Relaxed structures from a DFT study of the aqueous cleavage of the Ge-Si bond of Ge(SiH3)(OH)F-SiH3 (a cluster model of SiGe) by HF2⁻; 3 further explicit waters

They can include metastable forms and fragments. Learned potentials proposed many of the starting structures.

The reactants' complex (3 F, 1 Ge, 14 H, 4 O and 2 Si atoms, charge -1, singlet), relaxed in B3LYP-D4 in a continuum of water:
24
pbc="F F F"
O -0.995 -1.202 -0.479
Ge -1.027 0.45 -1.22
F -2.092 0.118 -2.685
Si -2.408 1.821 0.177
Si 1.078 1.039 -2.211
F 1.024 -2.631 -1.348
F 2.709 -2.307 0.162
O 1.655 -0.764 2.119
O -1.012 -1.582 2.206
O 0.554 1.43 0.915
H -0.249 -1.761 -0.824
H -2.451 1.24 1.54
H -1.862 3.198 0.211
H -3.783 1.857 -0.386
H 1.067 0.674 -3.651
H 2.178 0.327 -1.522
H 1.259 2.506 -2.079
H 1.894 -2.47 -0.585
H 2.06 -1.335 1.427
H 0.752 -1.132 2.255
H -1.527 -0.863 2.602
H -1.076 -1.428 1.229
H 1.207 2.138 0.816
H 1.045 0.675 1.33

The products' complex (3 F, 1 Ge, 14 H, 4 O and 2 Si atoms, charge -1, singlet), relaxed in B3LYP-D4 in a continuum of water:
24
pbc="F F F"
O -0.469 1.241 -1.073
Ge -1.741 0.15 -0.454
F -3.113 1.115 0.198
Si -1.662 -2.219 -0.161
Si 1.672 -1.018 -2.493
F -2.579 0.152 -2.122
F -1.007 0.272 1.404
O 1.547 -0.481 1.862
O 1.642 2.054 0.603
O -0.479 2.747 2.331
H 0.244 1.463 -0.429
H -0.271 -2.588 0.191
H -2.576 -2.564 0.954
H -2.08 -2.914 -1.4
H 1.865 0.297 -3.148
H 2.57 -2.014 -3.132
H 0.268 -1.466 -2.66
H -0.763 1.837 2.084
H 1.764 -1.182 1.227
H 0.587 -0.314 1.727
H 1.036 2.476 1.251
H 1.831 1.183 1.015
H -0.288 2.702 3.279
H 2.001 -0.926 -1.052

An intermediate (3 F, 1 Ge, 14 H, 4 O and 2 Si atoms, charge -1, singlet), relaxed in B3LYP-D4 in a continuum of water:
24
pbc="F F F"
O -0.258 1.51 -0.568
Ge 0.635 -0.041 -1.027
F -1.033 -0.6 -1.887
Si 1.893 0.149 -3.056
Si 0.632 -1.865 0.53
F 2.199 0.716 -0.017
F -1.006 0.858 3.236
O 1.653 1.53 2.525
O -3.054 -1.119 -0.219
O -2.2 1.05 1.182
H -1.491 1.282 0.513
H 1.124 -0.329 -4.234
H 3.138 -0.652 -2.935
H 2.257 1.576 -3.257
H 1.991 -2.465 0.543
H -0.35 -2.912 0.151
H 0.315 -1.37 1.891
H -2.334 -1.003 -0.885
H 1.83 1.217 1.61
H 0.374 2.107 -0.136
H -2.922 -2.006 0.148
H 0.737 1.256 2.722
H -1.552 0.906 2.342
H -2.579 0.204 0.829

An intermediate (3 F, 1 Ge, 14 H, 4 O and 2 Si atoms, charge -1, singlet), relaxed in B3LYP-D4 in a continuum of water:
24
pbc="F F F"
O -1.161 -0.594 -0.694
Ge -0.712 0.586 -1.946
F -1.374 -0.182 -3.428
Si 1.519 1.346 -2.365
Si 1.63 -2.272 -0.154
F 0.188 2.088 0.176
F -1.978 1.822 -1.793
O -2.914 0.074 1.314
O 0.951 0.463 1.743
O -1.145 0.115 3.383
H -0.34 -1.051 -0.325
H 2.373 0.851 -1.269
H 1.459 2.82 -2.443
H 1.91 0.756 -3.666
H 1.365 -3.758 0.029
H 1.978 -2.287 -1.637
H 3.048 -2.228 0.395
H 0.523 1.38 0.882
H -2.305 -0.137 0.567
H -3.242 0.966 1.125
H 1.04 -0.377 1.21
H -1.852 0.081 2.687
H 0.212 0.289 2.393
H -1.174 -0.751 3.819
